Calculated properties

Calculations on a Ga atom occupying a Zn lattice site in BaCaZnS$_{3}$ (Cmcm, #63) (1/6 substitution) with PET-OMat-S (machine-learned potential) yield a substitutional energy of 0.7 eV.
Calculations on PtNi$_{2}$Si$_{4}$(11$\bar{2}$0) surface (R$\bar{3}$m, #166) (5.5 Å thick film) with r²SCAN yield a work function Φ of 5.0 eV.
With DFT-LDA, we obtain for Sb substituting for As (site 2 of 2) in Y4SiAs2Se (I-4m2) (1 in 8) a density of states within about 0.4 eV of the Fermi energy of 0.200 states/eV per atom.
With DFT-LDA, we obtain for ordered Sn$_{0.5}$Si$_{1.5}$GeC(110) surface (Fmm2, #42) (7.4 Å thick film) (remark: doubtful: it includes the strain energy of another functional's geometry) a surface energy σ of 1.2 J/m2.
With HSE, we obtain for ordered ZrNi$_{2}$In$_{0.5}$Ga$_{0.5}$(10$\bar{1}$0) surface (P$\bar{3}$m1, #164) (7.2 Å thick film) a computed band-gap energy of 0.0 eV.
Calculations on a neutral Al vacancy (next to 1 As and 3 P) in InAl3P3As (C2) (48-atom cell, from the pure elements) with GGA-PBEsol yield an E$_{f}$ of 3.2 eV.
With r²SCAN, we obtain for Ni substituting for Ir in Ti6IrBi (Pm-3) (1 in 4) a density of states within about 0.4 eV of the Fermi energy of 1.021 states/eV per atom.
With r²SCAN, we obtain for V$_{2}$Al (I4/mmm, #139) a V/N of 14 A^3/atom.